| formula | symmetry | theory | result |
|---|---|---|---|
| C14 Laves phase YbCd$_{2}$ | - | r2SCAN meta-GGA | plasma energy (a) 3.9 eV; plasma energy (c) 3.6 eV |
| Rh6Sn5B2 | P-62m | r2SCAN meta-GGA | plasma energy 3.5 eV; root mean square Fermi speed 0.54 ×10⁶ m/s; coupling weighted logarithmic mean phonon energy 17 meV; coupling weighted root mean square phonon energy 25 meV; lambda times mean square phonon energy 120 meV²; phonon energy below which half of lambda lies 16 meV |
| BaSrCuGeSi2 | Fmmm | r2SCAN meta-GGA | plasma energy 1.6 eV; root mean square Fermi speed 0.42 ×10⁶ m/s; states of both spins at Fermi level 0.14 per eV per atom; electron phonon coupling lambda 0.15; transport electron phonon coupling 0.16; phonon energy below which half of the transport coupling lies 22 meV |
| CaYPt$_{2}$ | P4/mmm | r2SCAN meta-GGA | plasma energy 6.1 eV; root mean square Fermi speed 0.87 ×10⁶ m/s; coupling weighted logarithmic mean phonon energy 9.3 meV; coupling weighted root mean square phonon energy 13 meV; lambda times mean square phonon energy 35 meV²; phonon energy below which half of lambda lies 8.0 meV |